DFT results

Formula; Space group; System; Functional; Remark; Result
ZrAl3; No. 139; free-standing 2 nm thick (101) film, D023, 41 atomic planes, Al on top and bottom, termination cut 0.49 Å over the next Al layer; r²SCAN; -; "relaxed interlayer spacing (layers 1 and 2 from the top) 0.572 Å; relaxed interlayer spacing (layers 2 and 3 from the top) 0.512 Å; relaxed interlayer spacing (layers 3 and 4 from the top) 0.325 Å"
NbAs; No. 109; free-standing 4.12 nm thick (001) film, 28-atomic-layer slab, asymmetrically terminated, topmost layer Nb; r²SCAN; magnetic here, unlike the bulk, perhaps spuriously; "relaxed interlayer spacing (layers 1 and 2 from the top) 0.762 Å; relaxed interlayer spacing (layers 2 and 3 from the top) 2.012 Å; relaxed interlayer spacing (layers 3 and 4 from the top) 0.981 Å"
AlRh; No. 221; free-standing 0.43 nm thick (111) film, atomic layers: 5, termination: Al on both faces; r²SCAN; -; "relaxed interlayer spacing (layers 1 and 2 from the top) 0.745 Å; relaxed interlayer spacing (layers 2 and 3 from the top) 0.863 Å; relaxed interlayer spacing (layers 3 and 4 from the top) 0.863 Å"
IrAl3; No. 194; free-standing 1.93 nm thick (0001) film, 15 atomic planes, both surfaces truncated at the Al plane 1.32 Å above the next Al/Ir plane; r²SCAN; magnetic here, unlike the bulk, perhaps spuriously; "relaxed interlayer spacing (layers 1 and 2 from the top) 1.196 Å; relaxed interlayer spacing (layers 2 and 3 from the top) 1.376 Å; relaxed interlayer spacing (layers 3 and 4 from the top) 1.220 Å"
TaN; P-6m2; free-standing 1.3 nm thick (0001) film, 9 atomic layers, both faces Ta-terminated, with 6.7 Cl atoms/nm² adsorbed in an ordered layer on the top face; r²SCAN; -; "relaxed interlayer spacing (layers 1 and 2 from the top) 1.438 Å; relaxed interlayer spacing (layers 2 and 3 from the top) 1.443 Å; relaxed interlayer spacing (layers 3 and 4 from the top) 1.441 Å"
Pt2Si; No. 139; free-standing 0.61 nm thick (112) film, thickness of 3 atomic planes; r²SCAN; -; "relaxed interlayer spacing (layers 1 and 2 from the top) 1.959 Å; relaxed interlayer spacing (layers 2 and 3 from the top) 1.959 Å"
AuAl2; Fm-3m; free-standing 0.35 nm thick (111) film, 3 atomic layers, both faces Al-terminated and cut 0.87 Å above the next Au layer; r²SCAN; -; "relaxed interlayer spacing (layers 1 and 2 from the top) 0.567 Å; relaxed interlayer spacing (layers 2 and 3 from the top) 0.567 Å"
Re; No. 194; free-standing 4.02 nm thick (0001) film, thickness of 18 atomic planes; r²SCAN; -; "relaxed interlayer spacing (layers 1 and 2 from the top) 2.084 Å; relaxed interlayer spacing (layers 2 and 3 from the top) 2.319 Å; relaxed interlayer spacing (layers 3 and 4 from the top) 2.162 Å"
ScAl; Pm-3m; free-standing 0.49 nm thick (111) film, 5 atomic layers, both faces Al-terminated; r²SCAN; "partly reconstructed from the ideal cut; magnetic here, unlike the bulk, perhaps spuriously"; "relaxed interlayer spacing (layers 1 and 2 from the top, negative as they have swapped) -0.446 Å; relaxed interlayer spacing (layers 2 and 3 from the top) 1.601 Å; relaxed interlayer spacing (layers 3 and 4 from the top) 1.601 Å"
TaAs; No. 109; free-standing 2.93 nm thick (001) film, 20-atomic-layer slab, asymmetrically terminated, topmost layer Ta; r²SCAN; magnetic here, unlike the bulk, perhaps spuriously; "relaxed interlayer spacing (layers 1 and 2 from the top) 0.743 Å; relaxed interlayer spacing (layers 2 and 3 from the top) 1.998 Å; relaxed interlayer spacing (layers 3 and 4 from the top) 0.977 Å"
TaC; No. 225; free-standing 1.34 nm thick (100) film, thickness of 6 atomic planes; r²SCAN; -; "relaxed interlayer spacing (layers 1 and 2 from the top) 2.202 Å; relaxed interlayer spacing (layers 2 and 3 from the top) 2.224 Å; relaxed interlayer spacing (layers 3 and 4 from the top) 2.246 Å"